Simulation summary

Compound	Symmetry	System	Theory	Remark	Result
CuFeBr2I2	P1	+2% biaxial strain in the (001) plane	r²SCAN	doubtful	hole mass (harmonic mean over directions) 2.537 m_e
C$_{10}$H$_{8}$I$_{2}$N$_{2}$Pt	No. 15	-	HISS+SOC	doubtful	hole mass (harmonic mean over directions) 1.821 m_e
WMoO6	R3m	-	HSE06	doubtful	hole mass (harmonic mean over directions) 1.617 m_e
BeZnSn2As4	I-4	-	r²SCAN	-	hole mass (harmonic mean over directions) 0.127 m_e
LiLuCl4	I41/a	-1.2% biaxial strain in the (100) plane	PBEsol	doubtful	hole mass (harmonic mean over directions) 1.549 m_e
CrSeBr	C2/m	-	rVV10	-	hole mass (harmonic mean over directions) 1.660 m_e; shear modulus (Hill average) 17.26 GPa; Young's modulus (Hill average) 43.86 GPa; largest spin moment on one atom 2.972 μB; Poisson's ratio (Hill average) 0.271
GeS2	I-42d	+2% biaxial strain in the (100) plane, other dimensions held	LDA	doubtful	hole mass (harmonic mean over directions) 1.184 m_e
C$_{2}$H$_{6}$Hg	No. 14	[001], [010] shear strain component = +1.12%	HLE17	doubtful	hole mass (harmonic mean over directions) 3.204 m_e
C$_{16}$H$_{6}$F$_{4}$N$_{2}$O$_{2}$	No. 14	2 GPa	HISS	doubtful	hole mass (harmonic mean over directions) 3.736 m_e
ZrHg$_{3}$Se$_{2}$Br$_{6}$	No. 14	-	PBEsol	-	hole mass (harmonic mean over directions) 1.223 m_e
ZnHgMg$_{2}$SeTe$_{3}$	No. 1	-	PBEsol	-	hole mass (harmonic mean over directions) 0.230 m_e; energy relative to the Pmm2 order -11.39 meV/atom
Ga$_{3}$AlS$_{4}$Br$_{4}$	No. 8	-	r2SCAN+D3(BJ)	-	hole mass (harmonic mean over directions) 1.227 m_e
Ag$_{2}$MgGeS$_{4}$	No. 121	-	PBEsol	-	hole mass (harmonic mean over directions) 0.369 m_e
SiGe11	C222	-	PBEsol	doubtful: the gap is so narrow that the bands may be inverted	hole mass (harmonic mean over directions) 0.035 m_e
C$_{3}$BrN	No. 11	3 GPa	LDA	-	hole mass (harmonic mean over directions) 1.233 m_e
Ta$_{2}$O$_{5}$ (tantalum(V) oxide)	No. 2	at the lattice parameters of V$_{2}$O$_{5}$	GLLB-SC	doubtful	hole mass (harmonic mean over directions) 2.147 m_e